Computed values

TaN (P-6m2), F_i diffusion
functional: RPBE on rescaled r2SCAN geometries
remark: not checked against measurements; a lower path may have been missed
migration energy Em along [001] excluding zero-point energy: 3.34 eV
ZPE-corrected migration barrier in the [001] direction (ZPE from r2SCAN): 3.31 eV